Within BEEF-vdW on rescaled rev-vdW-DF2 geometries, substitutional Pd at the Ti site 0.8 Å below the Si/Ti-terminated TiSi(210) surface (axes b < c < a) (remark: the same calculation in rev-vdW-DF2 missed its lab check on pure metals) is found to have an E_f(Pd_Ti) with respect to solid Pd and Ti of 0.83 eV and an impurity segregation energy, E(this site) − E(same site type 5.1 Å deep) of -0.93 eV.

Within BEEF-vdW on rescaled rev-vdW-DF2 geometries, the TiN(100) surface with one N atom 4.3 Å below it replaced by Co (remark: the same calculation in rev-vdW-DF2 missed its lab check on pure metals; a lower state may have been missed; a lower magnetic state may have been missed) is found to have a substitution energy (Co taken from ferromagnetic solid Co, N returned to gaseous NH3 minus 3/2 H2) of 4.66 eV.

Pd filling a single Rh vacancy 0.8 Å beneath the MnP-type RhSi(011) surface with Si termination (axes b < a < c) was studied in RPBE on rescaled rev-vdW-DF2 geometries (remark: the same calculation in rev-vdW-DF2 missed its lab check on pure metals), where its E_f(Pd_Rh) with respect to solid Pd and Rh equals 0.22 eV and its impurity segregation energy, E(this site) − E(same site type 3.3 Å deep) equals -0.21 eV.

In-substituted C54-TiSi2(131) (one Ti site, 4.6 Å below the Si/Ti-terminated surface) (axes a < b < c) was studied in RPBE on rescaled rev-vdW-DF2 geometries (remark: the same calculation in rev-vdW-DF2 missed its lab check on pure metals), where its ΔE_sub (In from InH3(g) − 3/2 H2(g), Ti to Ti(s)) equals 2.03 eV.